DFT results

Task: estimate the r²SCAN+rVV10 result for Ca2Cu2AsSb (space group P-6m2).
Answer: density of states within about 0.2 eV of the Fermi level 0.135 states/eV per atom

Q: What does r²SCAN-L give for the (100) Hf1 Nb1 Sn1 surface (space group I4/mmm, tetragonal) (8.0 Å film)?
A: The density of states within about 0.2 eV of the Fermi level is 1.210 states/eV per atom.

Task: estimate the DFT-PBEsol result for the (101) surface of Mg2TiAu3 (space group P4/mmm) (12.1 Å film).
Answer: density of states within about 0.2 eV of the Fermi level 0.597 states/eV per atom, spin polarisation near the Fermi level 11.87 % and largest spin moment on one atom 0.783 μB

Q: What does DFT-PBEsol give for the (100) Pd3 Pt4 Ru1 surface (space group I4/mmm, tetragonal) (9.7 Å film)?
A: The density of states within about 0.2 eV of the Fermi level is 1.699 states/eV per atom.

Task: estimate the DFT-r2SCAN result for the (100) Ag1 Rh1 Te4 surface (space group P2/m, monoclinic) (10.2 Å film).
Answer: density of states within about 0.2 eV of the Fermi level 0.506 states/eV per atom

Q: What does DFT-r2SCAN give for the (010) surface of Y3FeAg (space group P21/m) (3.8 Å film)?
A: The density of states within about 0.2 eV of the Fermi level is 0.813 states/eV per atom.

Task: estimate the DFT (LDA) result for the (11-20) AlB2-type chromium diboride surface (space group P6/mmm, hexagonal) (4.4 Å film).
Answer: density of states within about 0.2 eV of the Fermi level 0.604 states/eV per atom, spin polarisation near the Fermi level 10.31 % and largest spin moment on one atom 0.267 μB

Task: estimate the DFT-PBEsol result for a (101)-cut slab of Cu2 V1 (about 10 Å thick ({331} on the underlying cubic axes)).
Answer: density of states within about 0.2 eV of the Fermi level 0.956 states/eV per atom

Q: What does DFT-r2SCAN give for a (10-10) film of RhPdAs (about 11 Å thick (on the ordered crystal's own axes))?
A: The density of states within about 0.2 eV of the Fermi level is 0.382 states/eV per atom.

Task: estimate the DFT-HSE06 result for the (10-10) Al5 Ni1 surface (space group P-3m1, trigonal) (7.3 Å film).
Answer: density of states within about 0.2 eV of the Fermi level 0.344 states/eV per atom

Task: estimate the HSE12s result for the (110) surface of V5MnRu4 (space group P4/mmm) (8.3 Å film).
Answer: density of states within about 0.2 eV of the Fermi level 0.617 states/eV per atom

Task: estimate the DFT-r2SCAN result for the (110) Fe1 Mg1 Sc2 surface (space group P4/mmm, tetragonal) (8.8 Å film).
Answer: density of states within about 0.2 eV of the Fermi level 1.054 states/eV per atom

Q: What does r²SCAN+SOC give for ZrInSb2 (space group Amm2)?
A: The density of states within about 0.2 eV of the Fermi level is 0.299 states/eV per atom and the mean Fermi velocity is 7.155 10⁵ m/s.

Q: What does DFT-HSE06 give for the (110) surface of Ti2MoCu (space group Fm-3m) (4.3 Å film)?
A: The density of states within about 0.2 eV of the Fermi level is 0.829 states/eV per atom.

Task: estimate the BEEF-vdW result for the (100) surface of Ta3W2Mo3 (space group Immm) (8.0 Å film).
Answer: density of states within about 0.2 eV of the Fermi level 0.841 states/eV per atom

Q: What does rVV10 give for a sheet of OsTlOCl4 (space group C2/m) (1 layer) (remark: doubtful)?
A: The density of states within about 0.2 eV of the Fermi level is 0.581 states/eV per atom.